We ran hybrid DFT (HSE06) on a native oxygen interstitial neighboring a native oxygen interstitial in ferroelectric orthorhombic HfO₂ (minimum-energy configuration at every charge state) (remark: not checked against measurements) and found that its minimum principal component of the elastic dipole tensor for q = 0 (positive = expansive) is 12.7 eV, its middle principal value of the elastic dipole tensor Pij at q = 0 (positive = expands the crystal) is 13.2 eV and its elastic dipole tensor, max. principal value (q = 0, > 0 for expansion) is 27.2 eV.

When a native nitrogen interstitial neighboring a substitutional boron impurity at the aluminum site in wurtzite AlN [P6₃mc] (minimum-energy configuration at every charge state) is calculated with DFT (r2SCAN) (remark: not checked against measurements), the minimum principal component of the elastic dipole tensor for q = 0 (positive = expansive) is -6.5 eV, the middle principal value of the elastic dipole tensor Pij at q = 0 (positive = expands the crystal) is -5.2 eV and the elastic dipole tensor, max. principal value (q = 0, > 0 for expansion) is 13.3 eV.

We ran DFT (r2SCAN) on an aluminum vacancy neighboring germanium on a lattice site in fcc Al (in the most stable geometry along its diffusion pathway) (remark: the same calculation in PBEsol missed its lab check) and found that its P_min, lowest principal value of the elastic dipole tensor Pij (P > 0 for expansion) is -1.8 eV, its intermediate eigenvalue of the elastic dipole tensor (positive for lattice expansion) is -1.6 eV and its largest principal value of the elastic dipole tensor (positive for lattice expansion) is -1.2 eV.

We ran DFT (r2SCAN) on a substitutional aluminum impurity at the silicon site in alpha-quartz O₂Si [P3₂21] (minimum-energy configuration at every charge state) (remark: the supercell may bias an open shell's anisotropy; not checked against measurements) and found that its lowest principal value of the defect elastic dipole, q = +1, Fermi energy at the valence-band maximum (expansion positive) is 0.6 eV, its intermediate principal value of the force dipole tensor (elastic dipole, positive for dilation of the crystal) in the +1 charge state, EF at the valence band top is 2.2 eV and its P_max(q = +1, EF = E_VBM), largest eigenvalue of the elastic dipole tensor (positive = expansion) is 4.0 eV.

We ran DFT (r2SCAN) on a silicon vacancy neighboring a substitutional phosphorus impurity at the silicon site in MnP-type NiSi [Pnma] (in the most stable geometry along its diffusion pathway) (remark: a rival form or path lies close; not checked against measurements) and found that its P_min, lowest principal value of the elastic dipole tensor Pij (P > 0 for expansion) is -9.0 eV, its intermediate eigenvalue of the elastic dipole tensor (positive for lattice expansion) is -6.6 eV and its largest principal value of the elastic dipole tensor (positive for lattice expansion) is -2.4 eV.

When Rh on Co's site in hcp Co [P63/mmc] is calculated with DFT (PBEsol) (remark: the same calculation in RPBE missed its lab check), the P_min, lowest principal value of the elastic dipole tensor Pij (P > 0 for expansion) is 6.3 eV, the intermediate eigenvalue of the elastic dipole tensor (positive for lattice expansion) is 6.6 eV and the largest principal value of the elastic dipole tensor (positive for lattice expansion) is 6.6 eV.

When Bi on Zr's site in monoclinic ZrO2 [P21/c] (in its lowest form at each charge) is calculated with DD-r²SCAN (remark: not checked against measurements), the lowest principal value of the defect elastic dipole, q = +1, Fermi energy at the valence-band maximum (expansion positive) is -1.4 eV, the intermediate principal value of the force dipole tensor (elastic dipole, positive for dilation of the crystal) in the +1 charge state, EF at the valence band top is 3.6 eV and the P_max(q = +1, EF = E_VBM), largest eigenvalue of the elastic dipole tensor (positive = expansion) is 5.3 eV.

We ran hybrid DFT (HSE06) on a phosphorus antisite on the gallium site in zincblende GaP (minimum-energy configuration at every charge state) (remark: not checked against measurements) and found that its lowest principal value of the defect elastic dipole, q = +1, Fermi energy at the valence-band maximum (expansion positive) is -2.9 eV, its intermediate principal value of the force dipole tensor (elastic dipole, positive for dilation of the crystal) in the +1 charge state, EF at the valence band top is -2.9 eV and its P_max(q = +1, EF = E_VBM), largest eigenvalue of the elastic dipole tensor (positive = expansion) is 6.1 eV.

We ran DD-r²SCAN on a carbon vacancy neighboring indium on a lattice site in diamond (C) (in the most stable geometry along its diffusion pathway) (remark: the same calculation in r2SCAN missed its lab check) and found that its lowest principal value of the defect elastic dipole, q = +1, Fermi energy at the valence-band maximum (expansion positive) is 2.4 eV, its intermediate principal value of the force dipole tensor (elastic dipole, positive for dilation of the crystal) in the +1 charge state, EF at the valence band top is 38.7 eV and its P_max(q = +1, EF = E_VBM), largest eigenvalue of the elastic dipole tensor (positive = expansion) is 38.7 eV.

We ran DD-r²SCAN on a carbon vacancy in 3C-CSi [F-43m] (minimum-energy configuration at every charge state) (remark: not checked against measurements) and found that its lowest principal value of the defect elastic dipole, q = +1, Fermi energy at the valence-band maximum (expansion positive) is -5.5 eV, its intermediate principal value of the force dipole tensor (elastic dipole, positive for dilation of the crystal) in the +1 charge state, EF at the valence band top is -5.5 eV and its P_max(q = +1, EF = E_VBM), largest eigenvalue of the elastic dipole tensor (positive = expansion) is 5.6 eV.

We ran DFT (r2SCAN) on a substitutional nitrogen impurity at the oxygen site neighboring a substitutional magnesium impurity at the hafnium site in monoclinic HfO₄Zr [Pc] (alloy with ordered site occupancies, energetically preferred defect structure taken separately for each charge) (remark: the supercell may bias an open shell's anisotropy; not checked against measurements) and found that its lowest principal value of the defect elastic dipole, q = +2, Fermi energy at the valence-band maximum (expansion positive) is -1.5 eV, its intermediate principal value of the force dipole tensor (elastic dipole, positive for dilation of the crystal) in the +2 charge state, EF at the valence band top is 4.7 eV and its P_max(q = +2, EF = E_VBM), largest eigenvalue of the elastic dipole tensor (positive = expansion) is 11.3 eV.

We ran DFT (r2SCAN) on a molybdenum interstitial in wurtzite GaN (minimum-energy configuration at every charge state) (remark: not checked against measurements) and found that its lowest principal value of the defect elastic dipole, q = +3, Fermi energy at the valence-band maximum (expansion positive) is 16.2 eV, its intermediate principal value of the force dipole tensor (elastic dipole, positive for dilation of the crystal) in the +3 charge state, EF at the valence band top is 28.0 eV and its P_max(q = +3, EF = E_VBM), largest eigenvalue of the elastic dipole tensor (positive = expansion) is 29.4 eV.

When a native oxygen interstitial neighboring a native oxygen interstitial in alpha-Al₂O₃ (minimum-energy configuration at every charge state) is calculated with hybrid DFT (HSE06) (remark: the supercell may bias an open shell's anisotropy; not checked against measurements), the lowest principal value of the defect elastic dipole, q = +1, Fermi energy at the valence-band maximum (expansion positive) is 25.8 eV, the intermediate principal value of the force dipole tensor (elastic dipole, positive for dilation of the crystal) in the +1 charge state, EF at the valence band top is 31.2 eV and the P_max(q = +1, EF = E_VBM), largest eigenvalue of the elastic dipole tensor (positive = expansion) is 40.4 eV.

When aluminum on a lattice site in hcp Ru [P6₃/mmc] is calculated with DFT (PBEsol) (remark: this method missed its lab check), the P_min, lowest principal value of the elastic dipole tensor Pij (P > 0 for expansion) is 0.5 eV, the intermediate eigenvalue of the elastic dipole tensor (positive for lattice expansion) is 0.5 eV and the largest principal value of the elastic dipole tensor (positive for lattice expansion) is 3.9 eV.

We ran DFT (r2SCAN) on a hydrogen interstitial neighboring a zirconium vacancy in zircon-type O₄SiZr (minimum-energy configuration at every charge state) (remark: not checked against measurements) and found that its lowest principal value of the defect elastic dipole, q = -1, Fermi energy at the valence-band maximum (expansion positive) is -2.7 eV, its intermediate principal value of the force dipole tensor (elastic dipole, positive for dilation of the crystal) in the -1 charge state, EF at the valence band top is 8.7 eV and its P_max(q = -1, EF = E_VBM), largest eigenvalue of the elastic dipole tensor (positive = expansion) is 13.2 eV.

When a substitutional gold impurity at the silicon site in beta-N₄Si₃ (minimum-energy configuration at every charge state) is calculated with DD-r²SCAN (remark: not checked against measurements), the lowest principal value of the defect elastic dipole, q = -3, Fermi energy at the valence-band maximum (expansion positive) is 13.7 eV, the intermediate principal value of the force dipole tensor (elastic dipole, positive for dilation of the crystal) in the -3 charge state, EF at the valence band top is 27.7 eV and the P_max(q = -3, EF = E_VBM), largest eigenvalue of the elastic dipole tensor (positive = expansion) is 31.8 eV.